Computed values

Compound	Space group	Functional	Remark	net spin moment [μB/atom]
orthorhombic Ba-Mg-Pt compound BaMg2Pt	Cmcm	r²SCAN+rVV10	-	0.00
triclinic lutetium hafnium oxide Lu4Hf3O12	P-1	r2SCAN	-	0.00
BiAs3O6	Pc	r2SCAN	-	0.00
monoclinic yttrium copper tantalum oxide Y7Cu16TaO32	P2	r²SCAN+U	the magnetic order is undecided	0.18
cubic magnesium hafnium nitride MgHf3N4	Pm-3m	r2SCAN	-	0.00
triclinic CdSiO3	P-1	r2SCAN	-	0.00
tetragonal yttrium oxide YO	P4/nmm	r²SCAN+rVV10	-	0.00
tetragonal calcium beryllium nitride CaBe2N2	I4/mcm	r²SCANh	-	0.00
monoclinic La-Fe-Ir compound La4FeIr5	C2/m	r2SCAN	-	0.00
CsBiO2	R-3	r²SCAN+rVV10	-	0.00
monoclinic potassium vanadium selenide KV5Se8	C2/m	r2SCAN	the magnetic order is undecided	0.14
monoclinic Pb2CaO2Br2	C2/m	r²SCAN+rVV10	-	0.00
monoclinic barium gold antimonide BaAu2Sb2	P2_1/m	r²SCAN+rVV10	-	0.00
ScOI	P21/c	HSE06	-	0.00
orthorhombic Ta-Au compound TaAu2	Immm	r2SCAN	-	0.00
monoclinic silver zinc tantalum oxide AgZn7Ta16O48	C2/m	r²SCANh	the magnetic order is undecided	0.01